DFT results

At the DFT (LDA) level, Rh3P2 [P-4m2] shows a DOS within ~0.4 eV of E$_F$ of 0.581 states/eV per atom.
At the DFT-r2SCAN level, two-layer pseudowollastonite (monocalcium silicate) (+2.4% axial strain along [001] at fixed cross-section) shows a mean NN distance of 1.750 Å, a minimum first-shell coordination distance d$_{min}$ of Ca of 2.281 Å and a first-shell Ca bond distance (max.) of 2.654 Å.
At the PET-OMat-S (machine-learned potential) level, Zn4SSeTe2 [Cm] shows a lowest zone-center optical phonon frequency (negative if imaginary) of 37.91 cm-1.
At the BEEF-vdW level, LaRu$_2$SiGeN [I4mm] (remark: doubtful: the cell and its end members may not have kept one structure) shows a LaRu$_2$Si$_2$N–LaRu$_2$Ge$_2$N mixing energy (I4/mmm endmembers as reference) of 0.198 meV/atom.
According to DFT (LDA), Y$_2$CrN [R$\bar{3}$m] (+3% biaxial strain parallel to (0001)) has a computed bandgap energy of 0.00 eV.
According to DFT-PBEsol, NaHF [C2/m] has an average volume per atom of 12.4 Å3/atom.
At the PET-OMAD-S (machine-learned potential) level, ordered Ga$_{0.75}$Al$_{0.25}$Sb [P$\bar{4}$3m] (under 8 GPa pressure) shows an average volume per atom of 25.4 Å3/atom.
At the DFT-PBEsol level, Zn$_2$PbSiN$_4$ [Pm] shows an E$_{form}$ of -0.08 eV atom⁻¹.